First-principles data

PBEsol predicts that Ga substituting for Cd in chalcopyrite CdSiAs2 (I-42d) (1 in 10) has a substitution energy of 0.60 eV. LDA predicts that an iridium-on-vanadium substitution in ZrV2O7 (#205) (1 out of 8) has a computed widest band gap in the vicinity of the Fermi level of 0.934 eV and a computed occupied-unoccupied gap of 0.441 eV. In experiments on undoped ZrV2O7 (Pa-3), the optical gap is 2.05 eV (ceramic, 298 K, UV-vis absorption). HSE06 gives an aluminum-on-zinc substitution in ZnReF6 (#148) (1 out of 4) a computed widest band gap in the vicinity of the Fermi level of 2.746 eV, a computed occupied-unoccupied gap of 0.016 eV, a total spin magnetic moment of the cell of 11 μ_B and a largest local magnetic moment (spin contribution) of 1.825 μ_B. HSE06 predicts that a lithium-on-magnesium substitution (site 1 of 2) in Mg2MoInO6 (#146) (1 out of 8) has a computed widest band gap in the vicinity of the Fermi level of 1.968 eV, a computed occupied-unoccupied gap of 1.640 eV, a total spin magnetic moment of the cell of 3 μ_B and a largest local magnetic moment (spin contribution) of 0.549 μ_B. PBEsol predicts that a carbon-on-oxygen substitution in cubic CeO2 (1 out of 32) has a total spin magnetic moment of the cell of 2 μ_B. PBEsol predicts that MgPt2Al (#139) has an elastic stiffness coefficient c13 of 146.8 GPa, an elastic stiffness coefficient c33 of 220.7 GPa, an elastic stiffness coefficient c44 of 91.50 GPa, an isotropic Poisson ratio (VRH) of 0.327, a longitudinal acoustic velocity (polycrystalline average) of 4.593 km/s and a transverse sound velocity vt of the polycrystalline aggregate of 2.331 km/s. r2SCAN gives a nickel-on-aluminum substitution in Ti3AlC2 MAX phase (1 out of 8) a unit-cell edge length a of 3.062 Å, a lattice parameter c of 18.59 Å, a mean dopant-site bond length (CN = 12) of 2.954 Å and a lattice volume change on a per-atom basis of -0.705 %. WC predicts that a neutral molybdenum self-interstitial in Sr4MoAlO8 (#65) (relative to the pure elements, supercell of 28 atoms) (remark: doubtful: it includes the strain energy of another functional's geometry) has a formation energy E_f of 8.34 eV. r2SCAN+D3(BJ) gives a free-standing 2D crystal of ordered Hf0.4Zr0.6Se2 (#12) (1L) an IP of 5.94 eV. HSE06 predicts that the (110) surface of CoNiCu (P4mm) (6.9 Å film) has a magnetization M of 0.92 μB/atom. PET-MAD-S 1.6 (machine-learned potential) predicts that a neutral niobium antisite on the germanium site in Ti3Nb2Ge3 (#193) (relative to the pure elements, supercell of 32 atoms) has a formation energy E_f of 3.03 eV. LDA predicts that the (010) surface of Ti6C5O (C2/m) (13.6 Å film) (remark: doubtful: it includes the strain energy of another functional's geometry) has a surface energy σ of 4.49 J/m². PBEsol+DMFT predicts that MnCo (Pm-3m) has a maximum dynamically screened moment of a d shell in the paramagnetic state of 3.245 μ_B and a largest instantaneous d-electron local moment of 3.474 μ_B. PBEsol predicts that a free-standing 2D crystal of ordered Zr0.5Ti0.5Se2 has a work function of 5.35 eV. r2SCAN predicts that a nickel-on-copper substitution in Hf3Cu (#123) (1 out of 8) has a density of states N(E) averaged over approximately EF ± 0.4 eV of 0.864 states/eV per atom. HSE06 predicts that a slab model of the (11-20) surface of Pt2Zn4AlSi (film thickness ~10 Å, plane indexed on the ordered lattice) has a computed VBM–CBM gap of 0.00 eV. r2SCAN predicts that a neutral La-on-Cu antisite (6-fold site) in LaCu7O12 (Im-3) (40-atom cell, from the pure elements) has a formation energy E_f of -4.26 eV. r2SCAN+rVV10 predicts that La3RuIn (#194) has a volume per atom of 29.5 Å^3/atom. TASK predicts that Ca3RhZn3 (#2) has a density of states N(E) averaged over approximately EF ± 0.4 eV of 0.508 states/eV per atom. r2SCAN gives Ga4Al2P3As3 (#115) a unit-cell edge length a of 3.936 Å and a lattice parameter c of 16.69 Å. HISS gives a (100)-oriented surface of Fr2MgF4 (#139) (thickness t = 6.3 Å) (remark: doubtful: it includes the strain energy of another functional's geometry) a surface energy σ of 0.34 J/m². r2SCAN+D3(BJ)-ATM gives the (100) surface of LaO3 (Cmcm) (10.1 Å film) a surface energy σ of 1.45 J/m². HISS gives a (001)-oriented surface of FrVTe2 (#15) (thickness t = 11.3 Å) a largest local magnetic moment (spin contribution) of 2.282 μ_B. HSE06 gives a slab model of the (001) surface of Ag8Zn2Ga (film thickness ~12 Å, plane indexed on the ordered lattice) a density of states N(E) averaged over approximately EF ± 0.2 eV of 0.304 states/eV per atom. rev-vdW-DF2 predicts that a neutral nitrogen interstitial defect in Sc2S (#186) (24 atoms per supercell) has a density of states N(E) averaged over approximately EF ± 0.4 eV of 0.816 states/eV per atom. PBEsol predicts that CsAlH2 (#63) has a transverse sound velocity vt of the polycrystalline aggregate of 1.589 km/s and a θD from elastic constants of 186.4 K. HSE06 gives a (10-10)-oriented surface of Fe6Ge2P (#189) (thickness t = 21.8 Å) (remark: doubtful: it includes the strain energy of another functional's geometry) a surface energy σ of 1.21 J/m². AM05 predicts that Zr3TiVAg (#139) has a magnetization M of 0.05 μB/atom. r2SCAN predicts that a tin-on-gallium substitution in LaGa (#15) (1 out of 14) has a substitution energy of -0.47 eV. HSE06 gives a neutral strontium antisite on the sodium site in NaSr2RuO6 (#14) (40 atoms per supercell) a computed occupied-unoccupied gap of 0.447 eV, a total spin magnetic moment of the cell of 5 μ_B and a largest local magnetic moment (spin contribution) of 1.125 μ_B. r2SCAN predicts that Pd5AuCu8 (Amm2) has a theoretical density of 11.14 g/cc, an avg. NN distance rNN of 2.514 Å, a unit-cell edge length a of 4.049 Å, a cell length b of 4.052 Å, a lattice parameter c of 22.49 Å and an average distance between Au and its 13 nearest neighbours of 2.794 Å. PBEsol predicts that a fluorine-on-oxygen substitution (site 5 of 5) in Li4TeO5 (#2) (1 out of 20) has a total spin magnetic moment of the cell of 1 μ_B and a largest local magnetic moment (spin contribution) of 0.189 μ_B.